Computed values

Sc at the (310)[001] Σ5 STGB of bcc Mo, 1.27 solute atoms/nm² by RPBE (remark: the same calculation in r2SCAN missed its lab check) -> segregation energy from its most stable site in bulk Mo (negative if bound) (most stable site) -0.31 eV